Calculated properties

[PBEsol] Mg2SnO3 (P2/m): atomic volume = 12 A^3/atom
[rev-vdW-DF2] ZrPt4S7Se3 (P3m1): atomic volume = 20 A^3/atom
[r²SCAN] Mn2Ru4SiGe (P4/mmm): calculated VBM–CBM gap = 0.0 eV
[r²SCAN] Ni3Ag2In (C2), at 20 GPa: unit-cell parameter a = 8.082 Å, unit-cell edge length b = 4.416 Å, length of lattice vector c = 5.056 Å, mass density = 10.94 g/cm3, mean nearest-neighbour (NN) spacing = 2.527 Å, shortest center-to-vertex distance in the Ni coordination polyhedron = 2.499 Å
[PET-OMat-S (machine-learned potential)] dilithium disulfide (P6_3/mmc), +3% biaxial strain in the (0001) plane: atomic volume = 17 A^3/atom
[SevenNet-0 (machine-learned potential)] Sc6LuGaO (F-43m): atomic volume = 20 A^3/atom
[SevenNet-l3i5 (machine-learned potential)] Ba3Fe2PbO9 (P-3m1) (remark: not the ground state): atomic volume = 14 A^3/atom
[PET-OMat-S (machine-learned potential)] MnFeRhGe (F-43m), -2.4% biaxial strain in the (111) plane: atomic volume = 12 A^3/atom
[r2SCAN+D3(BJ)-ATM] 4H-germanium carbide, -3% uniaxial strain along [0001]: lowest zone-centre optic mode frequency (negative when imaginary) = 122.6 cm⁻¹, mean electronic dielectric constant ε∞ = 7.421, orientationally averaged refractive index in the long-wavelength limit = 2.724, birefringence n∥ − n⊥ relative to the optic axis = -0.038
[PBEsol] Mn3Co4Ge (P4/mmm) (remark: doubtful: it relaxed to a cell whose proportions differ from the given one's by over 8%): calculated VBM–CBM gap = 0.0 eV
[r2SCAN+rVV10] Sc2Bi2Sb2Se9 (Cm) (remark: doubtful: it includes the strain energy of another functional's geometry): formation energy from the elements = -0.9 eV atom⁻¹
[HSE06] Hg2Y3 (P4/mmm), at 6 GPa: calculated VBM–CBM gap = 0.0 eV
[GW (G₀W₀@PBE)] hydrogen bromide phase III, +2.4% biaxial strain in the (001) plane: calculated minimum direct band gap = 7.268 eV
[r2SCAN+D3(BJ)] C5H8O3 (C2/c): electron band mass = 3.10 m0
[MACE-MPA-0 (machine-learned potential)] NiGe3S2Te2 (R-3m): atomic volume = 21 A^3/atom
[r²SCAN] RbRuS2 (C2/c), at 3 GPa (remark: doubtful: the average over energy may be far from the value at the Fermi level itself, and can even change the other way): electronic DOS in a window of about ±0.2 eV centered on the Fermi energy = 0.600 states/eV per atom
[HSE06] Lu3Cu3SeS5 (P31m), +1.5% shear strain between [1-100] and [11-20]: mean nearest-neighbour (NN) spacing = 2.410 Å, shortest center-to-vertex distance in the S coordination polyhedron = 2.301 Å, first-shell S bond distance (max.) = 2.367 Å
[PBEsol] MoSi2-type Au2Al (I4/mmm): compression modulus = 155 GPa
[HSE06+BSE] CH3SiNO (Pnma), on the lattice of CH3GeNO: Eb^exc of the direct-exciton ground state = 2.798 eV, optical gap (lowest bright exciton) = 6.161 eV, BSE refractive index at 589 nm = 1.689
[GLLB-SC] WSSe (P-6m2), -1% biaxial strain in the (0001) plane: electron band mass = 0.42 m0
[HSE06] Sr2Pt3CdSb4 (P-4m2): electronic DOS in a window of about ±0.2 eV centered on the Fermi energy = 0.221 states/eV per atom
[sX-LDA] Si2CP4 (Aea2), +1.8% shear strain between [010] and [100]: calculated minimum direct band gap = 0.930 eV
[PBE0] Ag2InGaS4 (I-42m): strong-absorption edge at α = 10 × 10⁴ cm⁻¹ = 3.523 eV, R(589 nm) = 19.02 %, real part of the complex refractive index at 589 nm = 2.546, optical constant k at λ = 589 nm = 0.034, real part of the complex refractive index at 193 nm = 2.768, optical constant k at λ = 193 nm = 1.421
[vdW-DF-cx] SnGeSi4N8 (I-4): formation energy from the elements = -0.8 eV atom⁻¹